Simulation summary

cyclo[CH2CH2CH2CH2CH2CH2]_ads → cyclo[CH2CH2CH2CH2CH2CH]_ads + H_ads at the ruthenium (0001) surface by harmonic transition-state theory on rev-vdW-DF2 (remark: this method missed its lab check on barriers) → log10(k_1/s⁻¹), forward step, T = 200 °C 6.7, log10(k_1/s⁻¹), forward step, T = 300 °C 7.8, log10(k_1/s⁻¹), forward step, T = 400 °C 8.5, lg(k_rev/s⁻¹) at 300 °C, site-normalised, unit coverages 6.4, reactive sticking coefficient at 300 °C (log10) -1.3
scission of surface-bound Ir(CH2CHCH2)(CO)3 into surface-bound Ir(CH2CHCH2)(CO)2 and CO on Ir(111) by harmonic transition-state theory on r2SCAN+rVV10//rev-vdW-DF2 (remark: the same calculation in rev-vdW-DF2 missed its lab check on barriers; a bond is so stretched that an adsorbate may be little more than its pieces; a ligand is bound by another atom than usual; it probably has a faster way to split) → log10(k_1/s⁻¹), forward step, T = 200 °C 12.2, log10(k_1/s⁻¹), forward step, T = 300 °C 12.3, log10(k_1/s⁻¹), forward step, T = 400 °C 12.4
SiF(CH3)2* → Si(CH3)2* + F* on Mo(110) by harmonic transition-state theory on optB88-vdW//rev-vdW-DF2 (remark: the same calculation in rev-vdW-DF2 missed its lab check on barriers) → log10(k_1/s⁻¹), forward step, T = 200 °C 8.1, log10(k_1/s⁻¹), forward step, T = 300 °C 9.0, log10(k_1/s⁻¹), forward step, T = 400 °C 9.6, lg(k_rev/s⁻¹) at 300 °C, site-normalised, unit coverages 9.2
the reaction TiF3* → TiF2* + F* on Si-terminated C54-TiSi2(111) by harmonic transition-state theory on r2SCAN+rVV10//rev-vdW-DF2 (remark: the same calculation in rev-vdW-DF2 missed its lab check on barriers; the saddle has no imaginary mode on a rigid slab) → log10(k_1/s⁻¹), forward step, T = 200 °C 6.0, log10(k_1/s⁻¹), forward step, T = 300 °C 7.1, log10(k_1/s⁻¹), forward step, T = 400 °C 7.9, lg(k_rev/s⁻¹) at 300 °C, site-normalised, unit coverages 10.0
the reaction HCN* → CN* + H* on Rh(111) by harmonic transition-state theory on r2SCAN+rVV10//rev-vdW-DF2 (remark: the same calculation in rev-vdW-DF2 missed its lab check on barriers; the slab's lower magnetic state isn't used) → log10(k_1/s⁻¹), forward step, T = 200 °C 6.9, log10(k_1/s⁻¹), forward step, T = 300 °C 8.2, log10(k_1/s⁻¹), forward step, T = 400 °C 9.1, lg(k_rev/s⁻¹) at 300 °C, site-normalised, unit coverages 5.6, reactive sticking coefficient at 300 °C (log10) 0.0
CH3N(CH)CH2(ads) → CH3NCH2(ads) + CH(ads) on RuAl(100) with Al termination by harmonic transition-state theory on rev-vdW-DF2 (remark: this method missed its lab check on barriers) → log10(k_1/s⁻¹), forward step, T = 200 °C 3.8, log10(k_1/s⁻¹), forward step, T = 300 °C 5.6, log10(k_1/s⁻¹), forward step, T = 400 °C 6.8, lg(k_rev/s⁻¹) at 300 °C, site-normalised, unit coverages 6.9
SiClI3* → SiI3* + Cl* on the Si-terminated NiSi2(111) surface by harmonic transition-state theory on RPBE//rev-vdW-DF2 (remark: a lower path, on which other bonds change too, may exist; the reactant is unbound in this method, so this means little) → log10(k_1/s⁻¹), forward step, T = 200 °C 6.0, log10(k_1/s⁻¹), forward step, T = 300 °C 7.3, log10(k_1/s⁻¹), forward step, T = 400 °C 8.2
CH2N(a) → HCN(a) + H(a) on IrAl(110)-Al/Ir by harmonic transition-state theory on RPBE//rev-vdW-DF2 → log10(k_1/s⁻¹), forward step, T = 200 °C 2.2, log10(k_1/s⁻¹), forward step, T = 300 °C 4.2, log10(k_1/s⁻¹), forward step, T = 400 °C 5.5, lg(k_rev/s⁻¹) at 300 °C, site-normalised, unit coverages 4.4
elementary step Al(N(CH3)2)Cl2* → Cl* + Al(N(CH3)2)Cl* on the Al termination of Al3Ti(110) by harmonic transition-state theory on rev-vdW-DF2 (remark: this method missed its lab check on barriers) → log10(k_1/s⁻¹), forward step, T = 200 °C 10.2, log10(k_1/s⁻¹), forward step, T = 300 °C 10.6, log10(k_1/s⁻¹), forward step, T = 400 °C 11.0, lg(k_rev/s⁻¹) at 300 °C, site-normalised, unit coverages 12.0, reactive sticking coefficient at 300 °C (log10) 0.0